First-principles data

Q: What does LAK on r2SCAN geometries give for an In atom (bonded to 5 O; to 6 O without the defect; 3.94 Å from the defect) at interstitial H (charge +1; as a hydroxyl; nearest metals Ga at 2.4 Å, Zn at 2.5 Å, Zn at 2.6 Å, Zn at 3.1 Å and Ga at 3.2 Å) in amorphous In-Ga-Zn oxide (In:Ga:Zn = 5:1:3) (remark: such values missed their lab check, which had only other elements; a learned potential made the glass; includes a lasting rearrangement of the glass)?
A: The quadrupole coupling C_Q of ¹¹⁵In is -208 MHz.

Q: What does rev-vdW-DF2//r2SCAN+rVV10 give for the reaction O-H* + MoCl5 → O-MoCl4* + HCl on amorphous SiO2 with 4.1 OH/nm² (1.45 nm² cell) (remark: not checked against measurements; one patch of a glass that a learned potential made; the slab has a lower form)?
A: The reaction energy (from the separated reactants to the adsorbed products) is -0.45 eV, the reaction energy (from the separated reactants to the separated products) is -0.15 eV, the reaction energy (from the separated reactants to the separated products, with the surface annealed) is -0.39 eV and the desorption energy of the gaseous product is 0.31 eV.

Q: What does transition-state theory on optB88-vdW//r2SCAN+rVV10 give for the reaction [C2H2N3]* + MoO2Cl2 → Cl* + [C2H2N3]MoO2Cl* at a full inhibitor layer of 1,2,4-triazole (bound by triazole → C2H2N3* + ½ H2; 5.6 per nm²) on pristine (100) surface of TiN (1.78 nm² cell, gas at 10 Pa) (remark: not checked against measurements; from a constrained structure, not a true saddle; the final products' energy is unknown; with estimated vibrations)?
A: The log10 of the net rate per site in s⁻¹, ignoring competing reactions (250 °C) is -38.3, the log10 of the net rate per site in s⁻¹, ignoring competing reactions (400 °C) is -30.2 and the log10 of the net rate per site in s⁻¹, ignoring competing reactions (550 °C) is -25.1.

Task: estimate the scalar-relativistic LDA result for an isolated pair of neutral Ga and Ba atoms (lowest electronic state found, head-on collision, by centre-of-mass energy) (remark: not checked against measurements).
Answer: distance of closest approach (at 1000 eV) 0.657 Å and distance of closest approach (at 3000 eV) 0.4666 Å

Q: What does r2SCAN ΔSCF on r2SCAN+rVV10 geometries give for a C atom (in C4O4W; bonded to O and W, and to 3 Mo of the surface; one of 3 alike) of the adsorbed product of the step W(CO)5* → W(CO)4* + CO* (earlier: W(CO)6 dissociates at its bond to CO) on pristine Mo(110) (coverage 0.89 per nm²) (remark: its lab check passed, but had no case like this; the product may have lower forms)?
A: The core-level C 1s binding energy (from the Fermi level, calibrated to one measured line) is 284.57 eV.

Q: What does rev-vdW-DF2//r2SCAN+rVV10 give for the reaction 1/2 F2(g) → F(surface) on initially clean AlN(10-10) after adsorption of 4.3 F atoms per nm² (0.93 nm² cell) (remark: not checked against measurements; a rebuilt layer, which a real surface needn't reach)?
A: The mean reaction energy (from zero up to this coverage) is -4.03 eV and the mean reaction energy (from 2.2 per nm² up to this coverage) is -4.36 eV.

Q: What does a collision-limit estimate on CCSD(T)//PBE0-D3(BJ) give for the gas-phase reaction SiH2Cl2 → SiHCl2 + H (remark: not checked against measurements)?
A: The log10 of an upper bound on the high-pressure rate constant in s⁻¹ (200 °C) is -25.4, the log10 of an upper bound on the high-pressure rate constant in s⁻¹ (300 °C) is -18.0 and the log10 of an upper bound on the high-pressure rate constant in s⁻¹ (400 °C) is -12.8.

Task: estimate the rev-vdW-DF2 result for the reaction CF3C(O)CHC(CF)O* → CC(O)CHC(CF3)O* + F* on Ru(0001) (remark: this method missed its lab check).
Answer: activation barrier from the adsorbed reactant 0.48 eV

Q: What does RPBE//r2SCAN+rVV10 give for the etch step *Zn + *OH + HF(g) → *Zn-F + H2O(g) (HF turning OH into H2O) on hydroxylated wurtzite ZnO(0001), with 5.6 bridging OH per nm² (1.08 nm² cell) (remark: not checked against measurements; a higher saddle may lie on the way; the polar slab has an unscreened field; the product is barely a minimum; the saddle covers only a later part of the step; the saddle covers only part of the step)?
A: The reverse barrier (from the adsorbed products) is -0.01 eV.

Task: estimate the RPBE result for the Y vacancy on Al/Y-terminated C15 Al2Y(110) (ideal cut, lowest-energy termination) (remark: not checked against measurements; this ideal face wouldn't be stable in equilibrium).
Answer: effective formation energy (against the bulk, stoichiometric crystal at 300 °C) 0.34 eV

Q: What does r2SCAN-D4//ωB97X-D3(BJ) give for the gas-phase dissociation BCl2(NEtMe) → BCl(NEtMe) + Cl (remark: not checked against measurements)?
A: The bond dissociation energy at 0 K is 5.00 eV.

Q: What does B2GP-PLYP-D3(BJ)//ωB97X-D3(BJ) give for cleavage of the Cu(PF3)–Cl bond in gas-phase CuCl(PF3) (remark: not checked against measurements)?
A: The bond dissociation energy at 0 K is 5.03 eV.